[DFT-PBE] hexagonal-diamond Ge(11-20) surface (P63/mmc, No. 194), 6.0-Å-thick slab passivated with hydrogen: conduction band minimum below the vacuum level = 3.13 eV
[r²SCAN+D3(BJ)] ordered W0.5Mo0.5S2 (Cm, No. 8), isolated sheet, 2 ML (remark: doubtful): conduction band minimum below the vacuum level = 4.17 eV
[RPBE+D3(BJ)] Sb4SeTe5 (Cm), sheet, 1 layer (remark: doubtful): conduction band minimum below the vacuum level = 4.27 eV
[PW91] altaite (PbTe), (0 0 1) facet, 9.7 Å thick film: conduction band minimum below the vacuum level = 3.55 eV [experiment: PbTe (cubic, Fm-3m): electron affinity 4.6 eV (298 K)]
[HSE06@PBE] CsKSnCl6(1 1 0) surface (F-43m, No. 216), 11.2 Å thick film: conduction band minimum below the vacuum level = 4.32 eV
[DFT-HSE06] ordered Mg0.75Zn0.25O(11-20) surface (R-3m, No. 166), 7.5 Å thick film: conduction band minimum below the vacuum level = 2.81 eV
[DFT-PBEsol] Si4H, sheet, with Br for the outermost H: conduction band minimum below the vacuum level = 4.32 eV
[DFT (LDA)] 2H-WSSe, isolated sheet, 2 ML (remark: doubtful): conduction band minimum below the vacuum level = 3.62 eV
[DFT (LDA)] alpha-quartz SiO2(0001) surface, 9.1 Å thick film: conduction band minimum below the vacuum level = 5.02 eV [experiment: SiO2 (amorphous): electron affinity 0.9 eV (298 K)]
[DFT-PBEsol] Zn2SiO4(0 1 0) surface (Pbam, No. 55), 4.7 Å thick film: conduction band minimum below the vacuum level = 3.47 eV
[DFT-HSE06] Al3P2As (P3m1), (11-20) surface, 3.9 Å film: conduction band minimum below the vacuum level = 3.47 eV
[DFT (LDA)] Tl2ClI (Amm2), sheet, 2 layers (remark: doubtful): conduction band minimum below the vacuum level = 3.56 eV
[revPBE] chalcopyrite CdGeP2 (I-42d), (110) surface, 8.1 Å film: conduction band minimum below the vacuum level = 4.21 eV [experiment: CdGeP2 (chalcopyrite, I-42d): electron affinity 3.98 eV]
[DFT-PBE] LiBiO3(11-20) surface (R-3c, No. 167), 10.9 Å thick film: conduction band minimum below the vacuum level = 7.23 eV
[r²SCAN+rVV10] GeBiInTe4, isolated sheet, +1% in-plane biaxial strain (remark: doubtful): conduction band minimum below the vacuum level = 4.59 eV
[DFT-PBEsol] Sb2POCl(1 0 0) surface (P4/nmm, No. 129), 7.8 Å thick film: conduction band minimum below the vacuum level = 4.26 eV
[DFT-PBE] β-Sn3N4(0001) surface (P63/m, No. 176), 3.5 Å thick film: conduction band minimum below the vacuum level = 4.91 eV
[DFT-PBE] h-GaTe, isolated sheet, 2 ML: conduction band minimum below the vacuum level = 3.81 eV
[DFT-PBE] GaP(1 1 0) surface, 15.6 Å thick film: conduction band minimum below the vacuum level = 4.14 eV [experiment: electron affinity 3.45 eV (single crystal, (110) face, cleaved surface, approximate preliminary value, photoemission)]
[vdW-DF-cx] SnPtSSe3 (Pm, No. 6), isolated sheet, 1 ML (remark: doubtful): conduction band minimum below the vacuum level = 4.61 eV
[PBE+D3(BJ)] tetradymite-type Sb2SeTe2, isolated sheet, 3 ML: conduction band minimum below the vacuum level = 4.39 eV
[PBEsol+D3] SbGaSe2Te (R3m, No. 160), isolated sheet, 1 ML (remark: doubtful): conduction band minimum below the vacuum level = 4.39 eV
[HSEsol] 3R-MoSSe (R3m, No. 160), isolated sheet, 1 ML (remark: doubtful): conduction band minimum below the vacuum level = 4.28 eV
[PBEsol+D3] BiInSe3 (P21/m, No. 11), isolated sheet, 1 ML: conduction band minimum below the vacuum level = 5.14 eV